Simulation summary

benzaldehyde adsorbed on amorphous SiO2 with 2.1 OSiMe3 and 2.1 OH per nm², not dissociated, surface concentration 0.69E14 cm-2
functional: HSE06-D3//r2SCAN+rVV10
remark: not checked against measurements; one small patch, and a learned potential made the glass; the surface is metastable, as it has a lower form; at best metastable, as a reacted form is lower in r2SCAN+rVV10
adsorption energy, negative when adsorption is favourable: -0.75 eV

amorphous InGaZnO$_{4}$ quenched at 270 K/ps, O atom (bonded to 1 In, 1 Ga and 1 Zn; to 2 In, 1 Ga and 1 Zn without the defect; 3.58 Å from the defect) at an O vacancy holding two H (charge +2; as one H on metal and a hydroxyl; the missing O was bonded to 2 Ga and 1 Zn; nearest metals Ga at 1.8 Å, Zn at 1.9 Å, Ga at 2.4 Å, In at 2.8 Å and Zn at 3.6 Å)
functional: r²SCAN
remark: not checked against measurements; a learned potential made the glass; includes a lasting rearrangement of the glass; without the cell's charged background, about 0.2 eV higher per unit of positive charge; with the core hole its sign may differ
initial-state O 1s core-level shift (CLS) from the mean O binding energy in the defect-free film: -0.40 eV
change in the atom's initial-state O 1s binding energy on introducing the defect: -0.27 eV